| crystal | space group | system | theory | remark | result |
|---|---|---|---|---|---|
| first transition state in the aqueous cleavage of the Si-N bond of Si(OH)3-N(SiH3)2 (a cluster model of silicon nitride) by NH2OH (by its O) | - | 3 further explicit waters, etchant at 1 mol/L, associative path; at this point: Si-O forms | B3LYP-D4/C-PCM | - | r(Si–N_leaving) 1.732 Å; magnitude of the imaginary frequency ν‡ 87 1/cm; bond-forming Si–O distance 2.316 Å; bond angle between the attacking and departing groups 79 degrees |
| bare Mo(110) | - | F atom (bonded to C; one of 3 alike) of intact adsorbed hexafluorobutadiene, coverage 0.89 per nm² | r²SCAN on r²SCAN+rVV10 geometries | at best metastable, as a reacted form is lower | ground-state Bader charge of F -0.67 e; Bader charge of F with the core hole (hole charge included) 0.02 e; gain in QTAIM electron population of the adsorbate due to the core hole (exaggerates the charge transfer) 0.65; initial-state F 1s CLS range over like atoms (max − min) 0.09 eV |
| gas-phase reaction SbCl2(SH) → SbCl2 + SH | - | - | a collision-limit estimate on CCSD(T)//PBE0-D3(BJ) | not checked against measurements | upper bound on log10(k∞/s⁻¹) at 200 °C -10.0; upper bound on log10(k∞/s⁻¹) at 300 °C -5.2; upper bound on log10(k∞/s⁻¹) at 400 °C -1.9 |
| cluster of 3 W atoms on Rh(111) | - | most favorable adsorption geometry found, cluster unreacted with the surface | r²SCAN+rVV10 | this method missed its lab check; the slab's magnetism may be an artefact | per-atom dissociation energy of the supported cluster into isolated adatoms 0.28 eV; adatom detachment energy (one atom, final state an isolated adatom) 1.02 eV; E_f/atom, referenced to the bulk metal 1.70 eV; per-atom atomization energy of the supported cluster, to free atoms and the bare surface 6.65 eV |
| clean, distorted cubic TaN(100) surface | - | surface N atom (bonded to 5 Ta, and to Si of the adsorbate; 0.6 Å below the adsorbate-free surface's top heavy atom) beside intact adsorbed SiH4, surface coverage 0.65 nm⁻² | RPBE ΔSCF on r²SCAN+rVV10 geometries | its lab check passed, but had no case like this; the thin slab distorts; the surface is metastable, as it has a lower form; the slab is probably too thin, so it may be 0.4 eV off; at best metastable, as a reacted form is lower | N 1s binding energy (referenced to the Fermi level, calibrated to one measured line) 397.96 eV; binding energy offset of the nitrogen 1s photoemission peak from the substrate's own peak -0.49 eV |
| first TS on the Si–O cleavage pathway for F⁻ attack on the SiO2 model cluster Si(OH)F2-OSiH3 in aqueous solution | - | no further explicit waters, etchant at 1 mol/L, associative path; at this point: Si-F forms and H transfer | ωB97M-V/SMD//B3LYP-D4 | - | Wiberg index of the scissile Si–O bond to the leaving group 0.75; IAO charge on the central Si atom 2.04 e; intrinsic atomic orbital (IAO) charge of the departing oxygen -1.02 e; Wiberg bond index of the forming Si–F bond 0.11 |
| amorphous indium gallium zinc oxide with an atomic ratio of In:Ga:Zn = 3:1:1 | - | sample 4, generated by quenching, no defect introduced | r²SCAN ΔSCF | such values missed their lab check; a learned potential made the glass | shift of the mean ΔBE (O 1s − In 3d) from its value in crystalline In2O3 0.03 eV; Δ[EB(O 1s) − EB(Ga 2p)] (mean binding energies, relative to crystalline β-Ga2O3) -0.46 eV; shift of the mean ΔBE (O 1s − Zn 2p) from its value in crystalline ZnO -0.41 eV |
| β-LiPb | Pm-3m, cubic | after r2SCAN structural relaxation | PBEsol | the lattice has imaginary phonons at 295 K in one or more functionals | vF (Fermi-surface average) 14.5 ×10⁵ m/s |
| O vacancy with 2 added F atoms near the amorphous SiO2/amorphous InGaZnO4 interface | - | 1.2 Å from interface 2 on the amorphous InGaZnO4 side | HSE06 | one site in one model; includes a wider rearrangement of the stack; a lower structure may be missing; not checked against measurements | defect passivation energy, F2 molecule reference, mid-gap Fermi level of amorphous InGaZnO4 (negative = energy released) -5.58 eV; passivation energy by reaction with 2 HF molecules and release of H2, negative if exothermic, Fermi level at midgap of amorphous InGaZnO4 0.23 eV |
| reaction Ni(iPr-amd)2* → Ni(CH3CH(CH2)NC(CH3)NCH(CH3)CH3)(iPr-amd)* + H* on Al/Ni-terminated NiAl(110) precovered with 8.5 H per nm² | - | 1.64 nm² cell, iPr-amd: N,N'-diisopropylacetamidinate | rev-vdW-DF2 | this method missed its lab check on clean surfaces' barriers; the clean surface was searched harder than the layer; it binds differently on the clean surface | ΔETS relative to the clean surface (gas-phase reference for both) 1.30 eV |
| titanium-doped wurtzite Al0.67Sc0.33N (6.25% of the cation sites) with 2.08% compensating cation vacancies | - | 0 GPa, Al28Sc16Ti3N48 quasirandom supercell, single configuration | LDA | - | longitudinal acoustic velocity along c (open circuit) 7.98 km s⁻¹ |
| cubic BP | - | interstitial Fe | DD-RSH-CAM | a lower state may be missing; this method missed its lab check on levels | full width at half maximum of the emission band at 300 K for hole capture at charge 0 0.21 eV |
| glassy Si3N4 | - | reaction Si-N + HF → Si-F + H-N of one molecule with one Si-N bond, one scissile bond of 1.63 Å selected for a low-lying transition state, with 4 N around the target Si and 2 Si around the leaving N, whose other bond is at 113° to it | r²SCAN on r²SCAN+rVV10 geometries | the same calculation in r2SCAN+rVV10 missed its lab check on reaction energies; a learned potential made the glass; the molecule splits at another bond first; the attacked bond doesn't fully break | energy change on reaction, starting from the free gas and the gas-free glass (negative when favoured) -0.92 eV |
| reduced-density amorphous InGaZnO4 (ρ = 4.75 g cm⁻³) | - | O atom (bonded to 2 In, 1 Ga and 1 Zn; 3.41 Å from the defect) at an O vacancy holding one H (charge -1; as H on metal; the missing O was bonded to 1 In, 1 Ga and 1 Zn; nearest metals Zn at 1.6 Å, Ga at 2.0 Å, In at 2.5 Å, Ga at 3.2 Å and Zn at 3.7 Å) | r²SCAN | such values missed their lab check; a learned potential made the glass; metals trap two of the electrons, and in HSE06 such forms are almost never as stable as charge +1 | oxygen-17 quadrupolar coupling C_Q -3.16 MHz; EFG asymmetry parameter η 0.61 |
| a-Al2O3 (7.2 OH/nm²) | - | reaction O-H* + MoO2Cl2 → O-MoO2Cl* + HCl at a full inhibitor layer of iodoethane (bound by EtI + H* → C2H5* + HI; 4.5 per nm²), surface cell area 1.11 nm², p = 10 Pa | transition-state theory on rev-vdW-DF2//r²SCAN+rVV10 | not checked against measurements; a higher saddle may lie on the way; an unconfirmed saddle; one patch of a glass that a learned potential made; the separated products may be too high; the slab has a lower form; with estimated vibrations | log10 of net reaction events per site per second at 250 °C, disregarding competing reactions 1.9; log10 of net reaction events per site per second at 400 °C, disregarding competing reactions 1.3; log10 of net reaction events per site per second at 550 °C, disregarding competing reactions 0.9 |
| Zr-doped rutile TiO2 (1 Zr replacing Ti in 8 formula units) | - | pseudomorphic (110) film on SnO2, Cm symmetry, referred to the ideal rutile axes with a ≤ b | r²SCAN+rVV10 | not checked against measurements; functionals give different space groups; for one orientation of the dopants; the cell is polar, so this may be a frozen ferroelectric's response; undoped rutile TiO2 comes out much too soft; includes local shifts around the defects | ionic polarization P_ion (nominal charges) 20.7 μC/cm2 |